Calculated properties

compound, space group, case, functional, remark, result
LiLa₄Ti₃O₁₂, P1̄, "neutral La-on-Ti antisite (site 1 of 3), 40 atoms per supercell", DFT-r2SCAN, -, density of states within about 0.4 eV of the Fermi level 0.114 states/eV per atom; spin polarisation near the Fermi level 58.24 %; net spin moment of the cell 1 μB; largest spin moment on one atom 0.227 μB
Na10SrSn12, I-43m, "Mg substituting for Na (4-fold site), 1 in 20", DFT-r2SCAN, doubtful, substitution energy 0.82 eV
(110) Y₂NiIn surface, P4/mmm, 7.2 Å thick film, DFT-PBEsol, -, surface energy 1.12 J/m2
β-FeSi₂, -, "Ir at the Si position (site 2 of 2), 1 in every 16 substituted", MACE-MPA-0 (machine-learned potential), -, substitution energy 1.03 eV
PdPt₄Ag₃, Amm2, -, DFT-r2SCAN, -, density 15.87 g/cm³; mean distance to the nearest neighbour 2.747 Å; lattice constant a 2.780 Å; lattice constant b 16.12 Å; lattice constant c 5.651 Å; mean distance from Pt to its 12 nearest neighbours 2.811 Å
Hg₇Se₃Te₄, Cm, "neutral Se vacancy (site 1 of 3), 42 atoms per supercell", DFT-HSE06, -, computed gap between filled and empty levels 0.084 eV
In2GaAl2B3P8, P222, -, DFT-r2SCAN, -, energy of formation -0.24 eV/atom
Bi₂Sb₂STe₅, P2/m, "two-dimensional crystal, 2 monolayers", TASK, -, electron affinity 3.96 eV
MgNi₄Zn, F4̄3m, "In at the Zn position, 1 in every 4 substituted", DFT-r2SCAN, -, lattice constant a 6.685 Å; mean distance from the doped site to its 16 nearest neighbours 2.830 Å; change in volume per atom 1.807 %
NbWCo10Pt2Al2, Imm2, -, DFT-r2SCAN, -, energy of formation -0.12 eV/atom
(100) trirutile-type NiSb₂O₆ surface, -, 4.7 Å thick film, DFT-HSE06, -, mean distance to the nearest neighbour 1.923 Å; distance between the film's outermost nuclei 4.402 Å; shortest distance between two atoms 1.863 Å
(101̄0) ScHf₂N₃ surface, P3̄m1, 13.7 Å thick film, DFT-HSE06, -, density of states within about 0.2 eV of the Fermi level 0.268 states/eV per atom